Simulation summary

Within DFT-r2SCAN, an O atom (bonded to 1 In, 1 Ga and 2 Zn; 2.48 Å from the defect) at an O vacancy with one H 2.7 Å away (charge -1; as H on metal; the missing O was bonded to 1 In and 2 Zn; the metals nearest to the vacant site are Zn at 1.2 Å, Zn at 1.8 Å, In at 2.3 Å, Ga at 2.9 Å and Ga at 2.9 Å) in amorphous InGaZnO4 (a-InGaZnO4) (remark: not checked against measurements; a learned potential made the glass; metals trap two of the electrons, and in HSE06 such forms are almost never as stable as charge +1; without the cell's charged background, about 0.2 eV higher per unit of positive charge; with the core hole its sign may differ) is found to have an initial-state O 1s binding energy relative to the average for oxygen in the defect-free film of -0.05 eV and an initial-state oxygen 1s core-electron binding energy minus that of the same atom without the defect of -0.27 eV.
An In atom (neighbours O at 2.12, 2.13, 2.15, 2.15, 2.31 and 2.33 Å; nearest metal Ga at 3.11 Å; 4.89 Å from the defect) at an O vacancy (charge +1; the missing O was bonded to 1 In and 2 Ga; nearest metals Ga at 1.6 Å, In at 1.8 Å, Ga at 2.6 Å, Ga at 3.3 Å and In at 3.4 Å) in amorphous In-Ga oxide (In:Ga = 1:2) was studied in LAK on r2SCAN geometries (remark: a learned potential made the glass; this form is never the stable one in HSE06), where its s-channel spin population in the atom's projector augmented-wave sphere equals 0.001 electrons, its p-electron spin moment of the atom within its PAW sphere equals 0.001 electrons and its d component of the site-projected spin magnetisation (PAW sphere) equals 0.001 electrons.
Within ωB97M-V/C-PCM//B3LYP-D4, the cluster-model (Si10, H-capped, (111)-like) corner SiF-Si bond under oxidation by ClO⁻ in aqueous solution (3 more waters included explicitly, 1 mol dm⁻³ etchant, oxidation proceeds stepwise) (remark: this method missed its lab check) is found to have a relative Gibbs energy of the pre-reactive complex (25 °C, separated reactants as zero) of 33.1 kJ/mol, a ΔG(separated reactants → intermediate adduct) at 25 °C of 22.5 kJ/mol, a Gibbs energy of the second transition state relative to the separated reactants (Si-O forms, Si-Si breaks and O-Cl breaks, 25 °C) of 29.0 kJ/mol and a Gibbs free energy of the product complex relative to the separated reactants at 25 °C of -458.5 kJ/mol.
Within r2SCAN+rVV10, the ligand transfer F* + In(CH3)3 → CH3* + InF(CH3)2, which hands CH3 to a top Hf atom (originally bonded to 6 F) on HfF4(100) (1.52 nm² cell) is found to have a ΔE_ZPE for the barrier measured from the adsorbed state of -0.01 eV, a change in zero-point energy from the separated reactants to the transition state of 0.09 eV, a zero-point energy contribution to the adsorption energy prior to reaction of 0.1 eV and a difference in zero-point vibrational energy between the separated products and the separated reactants of -0.02 eV.